Computed values

At the B2GP-PLYP-D3(BJ)//ωB97X-D3(BJ) level, the gas-phase dissociative electron attachment e⁻ + GaMe2(NEt2) → GaMe2⁻ + NEt2 (remark: not checked against measurements) shows a 0 K thermochemical limit for the reaction of 2.53 eV.
According to ωB97M-V//ωB97X-D3(BJ), the polar dissociation of an isolated Mo(PF3)3 molecule to Mo(PF3)2⁺ and PF3⁻ by electron impact (remark: not checked against measurements; a ground state's spin is unsure) has a 0 K thermochemical limit for the reaction of 9.52 eV.
At the ωB97M-V//ωB97X-D3(BJ) level, the reaction BeBr2(g) + e⁻ → BeBr⁺(g) + Br⁻(g) + e⁻ (remark: not checked against measurements) shows a 0 K thermochemical limit for the reaction of 9.98 eV.
At the PBE0-D3(BJ)//ωB97X-D3(BJ) level, the gas-phase electron-impact dissociative ionization SnF4(NH3) + e⁻ → NH3⁺ + SnF4 + 2e⁻ (remark: not checked against measurements) shows a 0 K thermochemical limit for the reaction of 11.20 eV.
At the r2SCAN-D4//ωB97X-D3(BJ) level, the gas-phase dissociative ionization e⁻ + AlCl2(NHMe) → AlCl(NHMe)⁺ + Cl + 2 e⁻ (remark: not checked against measurements) shows a 0 K thermochemical limit for the reaction of 12.33 eV.
According to B2GP-PLYP-D3(BJ)//ωB97X-D3(BJ), the gas-phase ion-pair formation e⁻ + GeH3(SH) → GeH3⁺ + SH⁻ + e⁻ (remark: not checked against measurements) has a 0 K thermochemical limit for the reaction of 9.00 eV.
According to r2SCAN-D4//ωB97X-D3(BJ), the gas-phase dissociative electron attachment e⁻ + GaH(OH)2 → GaH(OH)⁻ + OH (remark: not checked against measurements) has a 0 K thermochemical limit for the reaction of 3.00 eV.
According to B2GP-PLYP-D3(BJ)//ωB97X-D3(BJ), the gas-phase dissociative ionization e⁻ + RhCl(PF3)2 → RhCl(PF3)⁺ + PF3 + 2 e⁻ (remark: not checked against measurements) has a 0 K thermochemical limit for the reaction of 11.02 eV.
According to r2SCAN-D4//ωB97X-D3(BJ), electron-impact ion-pair formation of Re⁺ and I⁻ from gas-phase ReI (remark: not checked against measurements; a ground state's spin is unsure) has a 0 K thermochemical limit for the reaction of 6.88 eV.
At the r2SCAN-D4//ωB97X-D3(BJ) level, the CFI⁺ + I + 2e⁻ channel in electron ionization of gaseous CFI2 (remark: not checked against measurements) shows a 0 K thermochemical limit for the reaction of 10.75 eV.
At the PBE0-D3(BJ)//ωB97X-D3(BJ) level, the gas-phase dissociative ionization e⁻ + Si(NEtMe)(OMe)3 → Si(OMe)3⁺ + NEtMe + 2 e⁻ (remark: not checked against measurements) shows a 0 K thermochemical limit for the reaction of 10.31 eV.
At the PBE0-D3(BJ)//ωB97X-D3(BJ) level, the gas-phase dissociative electron attachment e⁻ + SiMe3(dmp) → SiMe3⁻ + dmp (dmp: 3-dimethylaminopropyl) (remark: not checked against measurements) shows a 0 K thermochemical limit for the reaction of 2.92 eV.
According to r2SCAN-D4//ωB97X-D3(BJ), the gas-phase electron-impact dissociative ionization ZrCl3(NH2) + e⁻ → NH2⁺ + ZrCl3 + 2e⁻ (remark: not checked against measurements) has a 0 K thermochemical limit for the reaction of 15.20 eV.
According to ωB97M-V//ωB97X-D3(BJ), e + SbH2(SiH3) → SiH3 + SbH2+ + 2e (dissociative ionization, gas phase) (remark: not checked against measurements) has a 0 K thermochemical limit for the reaction of 11.10 eV.
At the r2SCAN-D4//ωB97X-D3(BJ) level, the gas-phase dissociative ionization e⁻ + HfCl3(NHMe) → HfCl3⁺ + NHMe + 2 e⁻ (remark: not checked against measurements) shows a 0 K thermochemical limit for the reaction of 12.01 eV.
At the B2GP-PLYP-D3(BJ)//ωB97X-D3(BJ) level, Cl⁻ formation from gaseous GeCl3(OCH2CF3) by electron-induced ion-pair dissociation, leaving a rearranged GeCl2(OCH2CF3)⁺ fragment (remark: not checked against measurements) shows a 0 K thermochemical limit for the reaction of 8.25 eV.
According to PBE0-D3(BJ)//ωB97X-D3(BJ), the appearance of Se⁺ from gas-phase SeF under electron impact (co-products: F + 2 e⁻) (remark: not checked against measurements) has a 0 K thermochemical limit for the reaction of 13.11 eV.
According to B2GP-PLYP-D3(BJ)//ωB97X-D3(BJ), the gas-phase dissociative ionization e⁻ + Al(MeCp)Me → Al(MeCp) + CH3⁺ + 2 e⁻ (remark: not checked against measurements) has a 0 K thermochemical limit for the reaction of 10.78 eV.
At the PBE0-D3(BJ)//ωB97X-D3(BJ) level, the gas-phase dissociative electron attachment e⁻ + MeNHNH2 → CH3NHNH + H⁻ (parent molecule: methylhydrazine) (remark: not checked against measurements) shows a 0 K thermochemical limit for the reaction of 2.65 eV.
At the PBE0-D3(BJ)//ωB97X-D3(BJ) level, the reaction CHBr2(g) + e⁻ → CHBr⁺(g) + Br⁻(g) + e⁻ (remark: not checked against measurements) shows a 0 K thermochemical limit for the reaction of 8.85 eV.
At the B2GP-PLYP-D3(BJ)//ωB97X-D3(BJ) level, the gas-phase dissociative electron attachment e⁻ + MoMeCl2 → MoMeCl + Cl⁻ (remark: not checked against measurements) shows a 0 K thermochemical limit for the reaction of 0.60 eV.
At the CCSD(T)//ωB97X-D3(BJ) level, the SiH3⁻ + Se(SiH3) fragmentation channel in DEA to gaseous Se(SiH3)2 (remark: not checked against measurements) shows a 0 K thermochemical limit for the reaction of 1.87 eV.
According to B2GP-PLYP-D3(BJ)//ωB97X-D3(BJ), the gas-phase ion-pair formation e⁻ + GaEt → Ga⁺ + C2H5⁻ + e⁻ (remark: not checked against measurements) has a 0 K thermochemical limit for the reaction of 8.69 eV.
According to B2GP-PLYP-D3(BJ)//ωB97X-D3(BJ), the appearance of F⁺ from gaseous CFClI2 under electron impact (co-products: CClI2 + 2 e⁻) (remark: this method's mean absolute error is over its lab check's limit) has a 0 K thermochemical limit for the reaction of 21.58 eV.